DFT results

## (001)-oriented tetragonal P4mm PbTiO3 sandwiched between SrO-terminated SrRuO3(001) (bottom) and Ag(001) (top), with the electrodes shorted, 17 cation layers ending in TiO2, cubic perovskite SrRuO3 and fcc Ag coherently strained to the film, ideal abrupt interfaces, single-domain, P ↓ spontaneously reversed from P ↑
r²SCAN+rVV10 results
remark: not checked against measurements
bulk-averaged out-of-plane polar cation–anion offset Δz_bulk: 0.41 Å

## reaction SiI4* → SiI3* + I* on Si-terminated ZrSi2(021) (axes c < a < b)
r²SCAN+rVV10//rev-vdW-DF2 results
remark: the same calculation in rev-vdW-DF2 missed its lab check; it probably has a faster way to split
E_a from the adsorbed reactant: 0.18 eV
energy of the activated complex relative to the reactant in the gas phase: -1.33 eV

## clean GaAs (110) facet, reaction GaCl3(g) → GaCl2* + Cl* (dissociative adsorption; GaCl2 goes to the As atom and Cl to the Ga atom) at two bonded surface atoms (bare Ga and bare As), 1.35 nm² simulation cell
HSE06-D3(BJ)//r²SCAN+rVV10 results
remark: r2SCAN+rVV10 missed its lab check on barriers
ΔE‡ (from the adsorbed state): 0.79 eV
apparent activation energy (TS relative to the separated reactants): -1.70 eV
reverse barrier: 0.33 eV

## reaction SiH3N(CH3)2* → N(CH3)2* + SiH3* on Si-terminated CoSi2(111) precovered with 2.7 Me-amd per nm², 1.49 nm² cell, Me-amd: N,N'-dimethylacetamidinate
harmonic transition-state theory on optB88-vdW//rev-vdW-DF2 results
remark: the same calculation in rev-vdW-DF2 missed its lab check on clean surfaces' barriers; an adsorbed state may be short-lived; the layer has a lower arrangement that the search missed; the layer rearranges into a higher form than its reference, and a lower one may exist; only an estimate, as no saddle converged; may be too fast, as any rise to the separated fragments isn't counted
log10 k_f(200 °C) in s⁻¹: -2.2
log10 k_f(300 °C) in s⁻¹: 0.0
log10 k_f(400 °C) in s⁻¹: 1.5

## titanium oxide (TiO2) (P4_2/mnm, #136), (001) surface plane, rutile-type structure, 17.7 Å slab, relaxed in the 1×1 cell, cut between atomic planes 1.48 Å apart, with Ti and O outermost on both sides, for the outermost O atom
r2SCAN results
remark: may depend on the slab's thickness
z − z_bulk (z along the outward surface normal): 0.08 Å
magnitude of the lateral shift from the unrelaxed bulk position: 0.12 Å
Bader effective charge Q: -1.14 e
shortest oxygen-titanium distance: 1.848 Å

## gas-phase silylation Cu(P(CH3)3)(acac) + Si2H6 → Cu(P(CH3)3)(SiH3) + SiH3OC(CH3)(CHC(CH3)(O)), acac: acetylacetonate
PBE0-D3(BJ)//ωB97X-D3(BJ) results
remark: not checked against measurements
enthalpy of reaction at 298 K: 47.7 kJ mol⁻¹

## adsorbate-free Co(0001), surface Co atom (bonded to 9 Co, and to S of the adsorbate; 0.1 Å above the adsorbate-free surface's top heavy atom; one of 3 alike) beside reacted SOCl2 (split into S (on Co), O (on Co) and 2 × Cl (on Co)), coverage 1.19 × 10¹⁴ cm⁻²
RPBE ΔSCF on r²SCAN+rVV10 geometries results
remark: other products may be lower; about the mean of a spin-split line
Co 2p3/2 chemical shift referenced to the substrate's own Co 2p3/2 line: -0.12 eV

## shorted parallel-plate capacitor made of (0001)-oriented WZ Al0.67Sc0.33N and (111)-oriented, titanium-terminated TiN electrodes, 8 cation planes thick, ordered alloy with zigzag chains of the rarer cation, rock-salt TiN strained to fit the film, abrupt single-domain model, with Sc in place of all the outermost cations at its top interface, polarized away from the top interface, planes counted from the interface that the polarization points away from
r²SCAN+rVV10 results
remark: not checked against measurements; the electrode is strained by up to 5.6%
polar cation–anion offset (out of plane, cation plane no. 7): 0.56 Å
polar cation–anion offset (out of plane, cation plane no. 8): 0.60 Å

## a free-standing (100) film of 6 cation layers cut from antipolar orthorhombic (Pbca) HfO2, indexed on a 10.0 × 5.2 × 5.0 Å cell, with 1 HF taken up on each face per 26 Å² cell
LDA on r²SCAN+rVV10 geometries results
remark: not checked against measurements; the bare film is only metastable
total-energy change on adsorption per HF added to the pristine slab (negative if stabilizing): -2.645 eV

## monoclinic Ga2O3, gold at the gallium position, Ga site surrounded by 6 O atoms averaging 2.00 Å away, m_tot(q = +1) = 1 μB, m_tot(q = 0) = 0 μB
r2SCAN results
remark: such barriers missed their lab check, and real ones can be far lower
classical electron trapping barrier from configuration-coordinate potential energy curves, defect charge +1 before capture: 0.06 eV
non-radiative electron-capture barrier by Marcus theory, starting from charge state +1: 0.09 eV

## 4H-SiC, iron at the carbon position, 4H polytype, quasi-cubic (k) C site, charge state +1, 1 unpaired electron, Fe relaxed off-site into an interstitial-beside-vacancy configuration, no free-carrier scattering, 1×10²⁰ cm⁻³, direction-averaged
PBEsol (partly with r²SCAN force constants) + T-matrix and Boltzmann transport results
remark: the same calculation in r2SCAN missed its lab check on dopants that give free carriers; the defect's scattering is probably a little low; leaves out scattering by the defect's spin or reorientation; may not be converged in the phonon mesh; from a small supercell, whose images affect the defect strongly
phonon heat conductivity at a temperature of 200 K: 181 W/m-K
phonon heat conductivity at a temperature of 400 K: 93.4 W/m-K
phonon heat conductivity at a temperature of 600 K: 68.1 W/m-K

## reaction Sc(Me-amd)3* → Sc(Me-amd)2* + Me-amd* on Al/Sc-terminated Al3Sc(111) precovered with 6.9 H per nm², 2.03 nm² cell, Me-amd: N,N'-dimethylacetamidinate
RPBE//rev-vdW-DF2 results
remark: the layer rearranges into a higher form than its reference, and a lower one may exist; the search may have missed a lower arrangement of the layer; the reactant is unbound in this method, so this means little
E_a from the adsorbed reactant: 0.02 eV

## unsupported (101) nanosheet comprising 6 cationic layers of t-ZrO2 (P42/nmc), 3.6 × 3.6 × 5.2 Å cell setting, bare surfaces, 1 Zr replaced by Ba in the 2nd cation layer and 1 O removed from the slab per 45 Å² cell
r²SCAN on r²SCAN+rVV10 geometries results
remark: the same calculation in r2SCAN+rVV10 missed its lab check; includes the doped film's leaving its phase with the dopants in the middle
energy change on moving Ba out of the middle of the film, negative if favorable: -0.388 eV per Ba

## Al(CH3)2Cl* → Al(CH3)2* + Cl* step on Al-terminated Al3Ti(110) at a N(CH3)2 precoverage of 3.6 nm⁻², periodic surface cell of 1.4 square nanometres
harmonic transition-state theory on r²SCAN+rVV10//rev-vdW-DF2 results
remark: the same calculation in rev-vdW-DF2 missed its lab check on clean surfaces' barriers; an adsorbed state may be short-lived; the layer rearranges into a higher form than its reference, and a lower one may exist; may be too fast, as any rise to the separated fragments isn't counted
log10 k_f(200 °C) in s⁻¹: 6.0
log10 k_f(300 °C) in s⁻¹: 6.8
log10 k_f(400 °C) in s⁻¹: 7.3

## cyclo[C(CH3)CH2CH2CH2CH2]* → cyclo[C(CH3)CH2CH2CH2CH]* + H* on the Sc/Si-terminated ScSi(010) surface (axes c < a < b)
harmonic transition-state theory on r²SCAN+rVV10//rev-vdW-DF2 results
remark: the same calculation in rev-vdW-DF2 missed its lab check on barriers
log10 k_f(200 °C) in s⁻¹: 5.3
log10 k_f(300 °C) in s⁻¹: 6.7
log10 k_f(400 °C) in s⁻¹: 7.7
lg(k_rev/s⁻¹) at 300 °C, site-normalised, unit coverages: 7.0

## the gas-phase ligand exchange NiCl2 + Si(CH3)3(N(CH3)2) → Ni(N(CH3)2)Cl + SiCl(CH3)3
ωB97M-V//ωB97X-D3(BJ) results
transmission coefficient κ (Eckart tunneling, highest TS, 100 °C): 1
transmission coefficient κ (Eckart tunneling, highest TS, 200 °C): 1
transmission coefficient κ (Eckart tunneling, highest TS, 300 °C): 1
transmission coefficient κ (Eckart tunneling, highest TS, 400 °C): 1

## a-InZnO (In:Zn = 1:2), In atom (bonded to 5 O; 2.64 Å from the defect) at interstitial H (charge +1; as a hydroxyl; nearest metals Zn at 2.4 Å, Zn at 2.4 Å, Zn at 2.5 Å, Zn at 2.6 Å and In at 2.6 Å)
r2SCAN results
remark: such values missed their lab check, which had only other elements; a learned potential made the glass
¹¹⁵In nuclear quadrupole coupling constant (C_Q): 379 MHz
asymmetry parameter of the nuclear quadrupole interaction: 0.08

## OH⁻-mediated scission of the Si–O bond of the SiGe cluster model SiH(GeH3)2-OH in water, 3 additional explicit water molecules, 1 M etchant, associative mechanism
ωB97M-V/SMD//B3LYP-D4 results
remark: this method missed its lab check
electronic energy of the pre-reaction complex with respect to the separated reactants: -77.9 kJ mol⁻¹
electronic energy of the Si–O bond-forming first transition state with respect to the separated reactants: -38.0 kJ mol⁻¹
electronic energy of the adduct intermediate relative to the separated reactants: -69.0 kJ mol⁻¹
electronic energy of TS2 (Si-O bond cleavage and H transfer) relative to the separated reactants: -35.1 kJ mol⁻¹
electronic energy of the post-reactive complex measured from the reactants at infinite separation: -77.9 kJ mol⁻¹

## shorted metal-ferroelectric-metal structure of Pca2_1 HfO2(111) with Ru(0001) as top and bottom electrodes, 6 cation planes thick, hcp Ru strained to fit the film, abrupt single-domain model, polarization counted from cubic fluorite, with 1/2 O removed for each outermost cation at its top interface
PBEsol with a finer k-mesh on r²SCAN+rVV10 geometries results
remark: not checked against measurements
net energy change on reversing the polarization from down to up: -0.10 J m⁻²

## CuZn intermetallic (Pm-3m, #221), pure shear stress on the (110) plane in the [1-11] direction
r2SCAN results
remark: so low a stress is rough, and there may be a later peak
τ_true(γ = 1.4%): 0.17 GPa
τ_true(γ = 3.5%): 0.55 GPa
τ_true(γ = 4.4%): 0.65 GPa
τ_true(γ = 5.2%): 0.70 GPa
τ_true(γ = 5.7%): 0.68 GPa
τ_true(γ = 6.1%): 0.65 GPa

## adsorbate-free Ir(111), band of the rock of CH2 bonded to C and Ir (mixed with the rock of CH3 bonded to C; one mode per cell) at the reacting site before the step Et* + H* → C2H6 (earlier: C2H6 dissociates at a bond to H), slab model with a cell area of 1.0 nm²
r²SCAN+rVV10 results
participation of the named motion in the band: 75 %

## excess fluorine atom in a-Ru72B28, avg. across cells
r2SCAN results
remark: not checked against measurements; a most stable site has a host atom moved to another place, and a lower one may have been missed; a site's energy may be too low, if the glass itself settled; a learned potential made the glass
quantum zero-point correction to the solution energy at the preferred site from molecular F2 gas: 0.02 eV
ΔE_ZPE for the activation energy of diffusion: 0.00 eV

## loss of one F atom from adsorbed MoF2 to the surface, forming MoF* and F*, on Si-terminated Mo5Si3(110)
optB88-vdW//rev-vdW-DF2 results
remark: this method puts whole depositions too far uphill
reaction energy for separately adsorbed reactants and products: -0.43 eV

## HI on Si-precovered (15.6 nm⁻²), Si-terminated NiSi2(111), periodic surface cell of 1.15 square nanometres
r²SCAN+rVV10//rev-vdW-DF2 results
remark: the same calculation in rev-vdW-DF2 missed its lab check on clean surfaces; an adsorbed state may be short-lived
chemisorption or physisorption energy (negative if bound): -0.24 eV
adsorption energy penalty vs. the clean surface (positive = weaker binding): 0.03 eV

## gas-phase dissociative electron attachment e⁻ + ZrCl3(dmae) → ZrCl2(dmae) + Cl⁻, dmae: 2-dimethylaminoethoxo
r²SCAN-D4//ωB97X-D3(BJ) results
remark: not checked against measurements
thermochemical reaction threshold ΔE(0 K): 1.40 eV

## one sulfur atom incorporated on the ruthenium sublattice of RuAl at 2.1 Å below the Al/Ru-terminated (110) face
RPBE on rescaled rev-vdW-DF2 geometries results
remark: the same calculation in rev-vdW-DF2 missed its lab check on pure metals
S-for-Ru substitutional energy with μ(S) = E(H2S, gas) − E(H2, gas) and μ(Ru) = E(solid Ru) per atom: 1.39 eV
segregation energy relative to the equivalent site 4.2 Å below the surface (negative if this site is favored): -0.47 eV

## Ni(dmap)2 adsorbed on Al/Ni-terminated NiAl(110) precovered with 4.9 Al(CH3) per nm², 1.64 nm² cell, dmap: 1-dimethylamino-2-propoxide
rev-vdW-DF2 results
remark: this method missed its lab check on clean surfaces; the layer rearranges into a higher form than its reference, and a lower one may exist; an adsorbed state may be short-lived
chemisorption or physisorption energy (negative if bound): -1.12 eV
adsorption energy penalty vs. the clean surface (positive = weaker binding): 0.91 eV

## Pca2_1 Hf0.5Zr0.5O2 (001) slab in vacuum (6 cation layers), polar axis c, Hf and Zr in alternate planes, 1×2 cell, with 2 × (OH⁻ added on the positive face and H⁺ added on the negative face), doped with 1 N for O and 1 F for O per 53 Å² cell, dopants in the outermost cation layer at the polarization's positive face
r²SCAN on r²SCAN+rVV10 geometries results
remark: the same calculation in r2SCAN+rVV10 missed its lab check; includes a lasting rearrangement of the host
dopant segregation energy ΔE_seg from the middle of the film (negative when favoured): -1.605 eV per N

## added rhodium atom in amorphous SiO2 of low density, charge state +1, averaged over cells
HSE06 on r²SCAN geometries results
remark: not checked against measurements; the glass is a bond-switching model
migration barrier over 10 Å from the lowest-energy site: 0.50 eV

## Mo3Si (Pm-3n), interstitial P, another low site, P next to 1 Si and 5 Mo, 1.42 Å from the nearest ideal Si site
r2SCAN results
shortest phosphorus-silicon distance: 2.07 Å
shortest phosphorus-molybdenum distance: 2.16 Å

## α-cristobalite SiO2(101) surface with 4.9 single silanol groups per nm², band of the rock of CH3 bonded to Al (5 modes per cell) at the reacting site after the step O-SiMe3* + Al2Me6 → O-Al2Me5* + SiMe4 (earlier: SiMe3(NMe2) binds at O-H and loses NMe2 as HNMe2), slab model with a cell area of 1.6 nm²
r²SCAN+rVV10 results
remark: the product may have lower forms; less sure, as it couples to atoms that were held
participation of the named motion in the band: 71 %

## a Ge dangling bond (backed by two Si and one Ge) near the interface of SiO2 on relaxed Si0.5Ge0.5(001), 0.5 Å into the Si0.5Ge0.5 from interface 2, total charge 0, reaction: Ge-H + HCl → Ge-Cl + H2
HSE06 results
remark: one path at one site in one model; the start differs between HSE06 and r2SCAN; not checked against measurements
reactant-state energy measured from the neutral passivated site and a gas-phase HCl molecule at infinite separation: 0.49 eV